Computed values

| Formula | Space group | Case | Functional | Remark | Result |
|---|---|---|---|---|---|
| Cl_S-doped HfS2 (P-3m1) at 5.56% site fraction, 1.7×10²¹ Cl/cm³ | - | layered bulk crystal, periodic neutral dopants, pristine r2SCAN+rVV10 cell, no SOC | r2SCAN on r2SCAN+rVV10 geometries | not checked against measurements | Fermi level above the conduction band edge (undoped host with as many electrons in jellium) 0.185 eV |
| step Ir(cyclo-CH2CHCHCHCHCH)(EtCp)* → Ir(EtCp)* + cyclo-CH2CHCHCHCHCH* on Ir(111) | - | - | harmonic transition-state theory on RPBE//rev-vdW-DF2 | an adsorbate's ring lies on the surface, and has nearly left its metal | log10 of the forward rate constant in s⁻¹ (200 °C) 7.1; log10 of the forward rate constant in s⁻¹ (300 °C) 8.1; log10 of the forward rate constant in s⁻¹ (400 °C) 8.8 |
| amorphous indium gallium zinc oxide with an atomic ratio of In:Ga:Zn = 1:3:6 | - | Zn atom (with a share of the trapped electrons; neighbours O at 1.94, 1.96 and 2.09 Å; nearest metal Ga at 2.43 Å; 4.21 Å from the defect) at interstitial H (charge -1; as a hydroxyl; nearest metals Ga at 2.5 Å, Zn at 2.5 Å, In at 3.0 Å, In at 3.0 Å and Ga at 3.0 Å) | LAK on r2SCAN geometries | such values missed their lab check; a learned potential made the glass; it may ionize in a larger cell; metals trap two of the electrons, and in HSE06 such forms are almost never as stable as charge +1 | quadrupole coupling C_Q of ⁶⁷Zn -16.2 MHz; field-gradient asymmetry η 0.71 |
| silicon vacancy close to the Si(001)/Si3N4 interface | - | 9.3 Å into Si from interface 1, 4-fold Si-coordinated site | DFT-HSE06 | one site in one model; a nearby site is lower; a lower state of another sort isn't counted; this method missed its lab check | transition level above valence band of Si (+1/0) 0.26 eV; transition level below conduction band of Si (+1/0) 0.86 eV; transition level above valence band of amorphous Si3N4 (+1/0) 1.84 eV; transition level below conduction band of amorphous Si3N4 (+1/0) 2.61 eV |
| aqueous F⁻ cleavage of the B-N bond of the B(NH2)2-NHB(NH2)2 cluster, a model of boron nitride | - | 1 M etchant, 3 more waters treated explicitly, associative channel | ωB97M-V/SMD//B3LYP-D4 | this method missed its lab check | gas-phase electronic part of the Gibbs energy barrier at 25 °C 169.5 kJ/mol; continuum solvation part of the Gibbs energy barrier at 25 °C -117.1 kJ/mol; zero-point part of the Gibbs energy barrier at 25 °C 8.8 kJ/mol; thermal enthalpy part of the Gibbs energy barrier at 25 °C -4.9 kJ/mol; entropic (-TΔS) part of the Gibbs energy barrier at 25 °C 63.9 kJ/mol |
| hydroxylated monoclinic ZrO2(-111), with 4.5 bridging OH per nm² | - | reaction O-Zr(C5H5)(NMe2)2* + OH → O-Zr(C5H5)(NMe2)(OH)* + NMe2 (ligand's substitution by a radical; following O-H* + ZrCp(NMe2)3 → O-Zr(C5H5)(NMe2)2* + HNMe2; the grafted Zr is bonded to two O of the surface), 1.33 nm² cell | ωB97M-V//r2SCAN+rVV10 | not checked against measurements | reaction energy (from the separated reactants to the separated products) -2.07 eV |
| HfO2 with the monoclinic P21/c structure and dual cation substitution by Mg (3.12%) and Nb (6.25%) | - | no applied stress, one SQS realization with cell contents Hf29Nb2MgO64 | r2SCAN+rVV10 | - | monoclinic angle 99.2 degrees; volume per cation site 34.03 Å³ |
| (2×1)-reconstructed Si0.5Ge0.5(100) surface with each dimer atom terminated by one hydrogen atom | - | etch step (*Ge)(*Si)(*SiH)GeH + H2O(g) → (*Si)(*SiH)GeH(OH) + *GeH (H2O breaking the Ge-Ge back bond), Ge centre, starting bond lengths Ge–H 1.54 Å, Ge–Si 2.40 Å, Ge–Si 2.46 Å, Ge–Ge 2.44 Å, 2.44 Å bond cleaved, surface area per cell 1.22 nm² | HSE06-D3(BJ)//r2SCAN+rVV10 | its k-points omit Γ, so the gap may be too wide; one random arrangement of the alloy | computed gap of the thin slab with its surface states (before the step) 2.07 eV; highest occupied level of the slab (before the step, relative to vacuum) -5.26 eV; lowest unoccupied level of the slab (before the step, relative to vacuum) -3.19 eV; computed gap of the thin slab with its surface states (at the transition state) 1.90 eV; computed gap of the thin slab with its surface states (with the products adsorbed) 2.17 eV |
| pristine MgO(100) surface | - | ligand transfer O* + NbCl5 → O-NbCl4* + Cl*, which hands Cl to a top Mg atom (originally bonded to 5 O), surface unit cell of 1.41 nm² | r2SCAN+rVV10 | the saddle may be that of another motion | zero-point correction to the activation barrier (from the adsorbed state) 0.00 eV; zero-point correction to the transition-state energy (relative to the separated reactants) 0.02 eV |
| AlCo | #221 | shear plane (001), shear direction [100], remaining stresses zero | DFT-r2SCAN | run without spin, though a magnetic state lies lower at the highest stress | strain energy (at 21% shear strain) 233.4 meV/atom; strain energy (at 24.5% shear strain) 306.8 meV/atom; strain energy (at 28% shear strain) 384.5 meV/atom; strain energy (at 31.5% shear strain) 463.0 meV/atom; strain energy (at 35% shear strain) 539.7 meV/atom |
| Si dangling bond with threefold C back-bonding near the nitrided SiO2/4H-SiC interfaces on the polar c-plane faces | - | 0.7 Å into the 4H-SiC from interface 1, the Si face, (0001), of 4H-SiC against nitrided SiO2, total charge -1, reaction: Si-H + H in a bond of the channel → bare Si + H2 | HSE06 + transition-state theory with a kT/h prefactor | one path at one site in one model; the bonds that change differ from those named; only one step of a longer route, starting from an intermediate; this method missed its lab check | log10 of the zero-point-corrected forward rate per second (at 125 °C) -5.3; log10 of the zero-point-corrected forward rate per second (at 400 °C) 2.4; log10 of the zero-point-corrected reverse rate per second (at 125 °C) 3.6; log10 of the zero-point-corrected reverse rate per second (at 400 °C) 7.6 |
| one-third dissociated H2S monolayer on zinc-blende ZnS(110) (one molecule per surface Zn, fragments SH and H) | - | band of the S-H stretch of weakly hydrogen-bonded SH2 bonded to Zn (the highest in wavenumber of 3 such; one mode per cell) at the reacting site before the step S-H* + SiMe3(NMe2) → S-SiMe3* + HNMe2, 1.2 nm² supercell | DFT-PBEsol | - | mean length of the stretching bonds 1.388 Å |
| bare rutile TiO2(110) | - | reaction AlMe3 → AlMe2* + Me* (dissociative adsorption), surface cell area 1.15 nm² | RPBE//r2SCAN+rVV10 | not checked against measurements; other bonds change too; sensitive to the slab's thickness | reaction energy (from the separated reactants to the product) 0.01 eV |
| amorphous SiO2 surface with 4.1 OH groups per nm² | - | band of the Si-O stretch of OH bonded to Si (the higher in wavenumber of 2 such; one mode per cell) at the reacting site before the step O-H* + O-HfBr3* → (O)2HfBr2* + HBr (earlier: HfBr4 binds at O-H and loses Br as HBr), 1.5 nm² supercell | DFT-PBEsol | not checked against measurements; one small patch, and a learned potential made the glass; rough, from few k-points | infrared intensity (per cell, summed over both in-plane directions) 280 km/mol |
| W(110), with half a layer of O in threefold hollows (2×1) | - | surface W atom (bonded to O and 10 W, and to Cl and Mo of the adsorbate; 1.0 Å below the adsorbate-free surface's top heavy atom) beside reacted MoO2Cl2 (split into ClMoO2 (on W) and Cl (on W)), coverage 0.88 per nm² | r2SCAN on r2SCAN+rVV10 geometries | other products may be lower | Bader charge of W (ground state) 0.55 e; Bader charge of W (with the core hole, counting its charge) -0.02 e |
| Si3H8* → SiH3SiHSiH3* + H* step on Si-terminated NbSi2(10-12) at a CH3 precoverage of 7.8 nm⁻² | - | 1.53 nm² surface supercell | rev-vdW-DF2 | the barrier may be too high, as the path starts above the reactants' lowest state; the surface itself rearranges; the layer rearranges into a higher form than its reference, and a lower one may exist; may include a further rebuilding of the surface | Si-H distance in the transition state (breaking bond) 1.70 Å; magnitude of the transition state's imaginary frequency (rigid slab) 111 cm-1; net Bader charge on the adsorbate in the transition state -0.24 e; zero-point correction to the forward barrier -0.02 eV |
| shorted metal-ferroelectric-metal structure of Pca2_1 Hf0.5Zr0.5O2(001) with W(110) as top and bottom electrodes | - | 8 cation planes thick, ordered alloy, bcc W strained to fit the film, abrupt single-domain model, polarization counted from cubic fluorite, with Mo in place of the metal of the electrode's first plane at its top interface, at the top electrode | TASK on r2SCAN+rVV10 geometries | the same calculation in r2SCAN+rVV10 missed its lab check; includes any change in the interface's bonding | change in the electron barrier on polarization switching (pointing away from the electrode minus toward it) 0.02 eV |
| Si | - | defect pair of a substitutional Sn dopant and a substitutional Pt dopant, charge +1, spin 1/2, about Cs symmetry, nucleus: Si with 3 Si at 2.33 to 2.36 Å and 1 Sn at 2.55 Å, 6.22 Å from the atom with the most spin | DFT-HSE06 | - | net spin on the atom (in its Voronoi cell) 0.032 electrons; net s spin on the atom (in its PAW sphere) 0.001 electrons; net p spin on the atom (in its PAW sphere) 0.014 electrons |
| MgZnO2 (Pmc21) with Cl on 1.56% of the O sites (6.6×10²⁰ cm⁻³) | - | ordered alloy, periodic array of neutral dopants, site beside 2 Mg and 2 Zn, at the undoped r2SCAN lattice, site symmetry m, no spin-orbit coupling | DFT-r2SCAN | not checked against measurements; another form is close in energy, and other methods may prefer it | shift of the valence band edge on doping (aligned at the host's cores) -0.023 eV; spectral weight kept by the valence band edge 96 %; share of the valence band edge on Cl 0.2 %; shift of the conduction band edge on doping (aligned at the host's cores) 0.002 eV; spectral weight kept by the conduction band edge 99 %; share of the conduction band edge on Cl 0.7 % |
| HfSiO4 | I41/amd | Ti on Hf's site next to a vacancy of Hf, in its lowest form at each charge | DFT-HSE06 | not checked against measurements | relaxation volume (charge 0) -2.7 Å³; slope of the formation energy with tensile biaxial strain in the (001) plane (charge 0) 91 meV/%; slope of the formation energy with tensile strain under uniaxial stress along [100] (charge 0, minimum over orientations) 41 meV/%; slope of the formation energy with tensile strain under uniaxial stress along [100] (charge 0, maximum over orientations) 46 meV/% |
| Al(C2H5)2Cl adsorbed on Al-terminated Al3Ta(110) | - | - | detailed balance with unit sticking on r2SCAN+rVV10//rev-vdW-DF2 | the same calculation in rev-vdW-DF2 missed its lab check on binding energies; some starts fell apart, so it may be short-lived | log10 of the desorption rate constant in s⁻¹ (200 °C) -1.1; log10 of the desorption rate constant in s⁻¹ (300 °C) 2.2 |
| polar orthorhombic Hf0.5Zr0.5O2 (space group 29) with a cation-site Ti fraction of 12.5% | - | film orientation (111), -2% biaxial strain, single quasi-random Hf14Zr14Ti4O64 supercell, lowest unconstrained path located for switching 32 formula units | HSE06 on r2SCAN+rVV10 geometries | not checked against measurements | switching barrier 23.2 meV per formula unit |
| the aqueous cleavage of the Si-C bond of SiF3-C≡CH (a cluster model of a low-k film, as made or after a plasma) by OH⁻ | - | 3 further explicit waters, etchant at 1 mol/L, associative path | LC-ωPBE-D3(BJ)/SMD//B3LYP-D4 | this method missed its lab check; in ωB97M-V/SMD it lies below a neighboring minimum, so is no barrier from that side | Gibbs energy of the third transition state relative to the separated reactants (2 H transfers, 25 °C) -10.2 kJ/mol |
| bare Ru(0001) | - | ordered monolayer of the phosphonic acid C10H6F17O3P (R-PO(OH)2 → RPO3H* + ½ H2, R = 1H,1H,2H,2H-perfluorodecyl), 3.17 molecules per nm², 2 per cell | optB88-vdW on rev-vdW-DF2 geometries | not checked against measurements; noisy by about 0.05 eV | work function of the uncoated surface 5.32 eV |
| gaseous BMe2(OPh) | - | name: dimethyl(phenoxy)borane | PBE0-D3(BJ)//ωB97X-D3(BJ) | not checked against measurements | vertical ionization energy 8.69 eV; adiabatic ionization energy 8.17 eV |
| SiH2(OH)-SnH3 cluster model of SiGeSn in the second intermediate state of silicon–tin bond scission by HF2⁻ in water | - | 3 further explicit waters, etchant at 1 mol/L, associative path; at this point: with the bond broken and a new group on the center | ωB97M-V/SMD//B3LYP-D4 | - | intrinsic atomic orbital charge on the central Si 1.43 e; intrinsic atomic orbital charge on the leaving Sn -0.13 e; Si-F Wiberg bond order (new bond) 0.59 |
| Ge(111), with one H on each top Ge atom | - | etch step (*Ge)Ge(OH)3 + HF(g) → *GeH + GeF(OH)3(g) (HF breaking the last Ge-Ge back bond; once the site has reacted with 2 H2O), 1.25 nm² cell | HSE06-D3(BJ)//r2SCAN+rVV10 with a ωB97M-V cluster correction | r2SCAN+rVV10 missed its lab check on barriers | activation barrier (from the adsorbed state) 2.18 eV; transition-state energy (relative to the separated reactants) 1.68 eV |
| amorphous indium-zinc oxide (1:2 In:Zn) | - | Zn atom (neighbours O at 1.89, 1.92, 1.99 and 2.03 Å; nearest metal Zn at 2.68 Å; 2.38 Å from the defect) at interstitial H (charge +1; as a hydroxyl; nearest metals Zn at 2.4 Å, Zn at 2.4 Å, Zn at 2.5 Å, Zn at 2.6 Å and In at 2.6 Å) | DFT-r2SCAN | such values missed their lab check; a learned potential made the glass | quadrupole coupling C_Q of ⁶⁷Zn -21.7 MHz; field-gradient asymmetry η 0.78 |
| amorphous Ga-Zn oxide (Ga:Zn = 2:1) | - | Ga atom (bonded to 4 O; 3.17 Å from the defect) at interstitial H (charge -1; as a hydroxyl; nearest metals Ga at 2.4 Å, Zn at 2.7 Å, Ga at 2.7 Å, Ga at 3.0 Å and Zn at 3.1 Å) | HSE06 on r2SCAN geometries | such values missed their lab check; a learned potential made the glass; metals trap two of the electrons | quadrupole coupling C_Q of ⁷¹Ga -23.3 MHz |
| α-Al2O3 | R-3c | interstitial W, net spin 2 μB at charge +2 and 1 μB at charge +1 | DD-r2SCAN | - | transition level above valence band (+2/+1) 6.68 eV; transition level below conduction band (+2/+1) 3.47 eV |
| HfCp(NMe2)3 adsorbed on bare θ-TaN(0001), ending in Ta | - | coverage 1.12 per nm², intact | r2SCAN+rVV10 | partly dissociated, with a bond stretched by over 18%; the surface is metastable, as it has a lower form | deformation energy of the surface 0.42 eV; deformation energy of the adsorbate 8.74 eV; interaction energy of the deformed adsorbate and surface -13.64 eV |
| Ga dangling bond (backed by two As and one O) with added Cl near the interface of Al2O3 on Ga-terminated GaAs(001) | - | 0.7 Å into the GaAs from interface 1, its upper cation-terminated (001) face against Al2O3 | DFT-r2SCAN | one site in one model; shallow levels aren't counted; a lower structure may be missing; the passivant also bonds to other atoms | stable charge across the gap of GaAs 0.00 e |